Computed values

An atomically thin sheet of ordered GaTe$_{0.5}$Se$_{0.5}$ (space group R3m) (number of layers: 1) was studied in DFT (LDA), where its directionally averaged hole effective mass (harmonic mean) equals 0.182 m₀.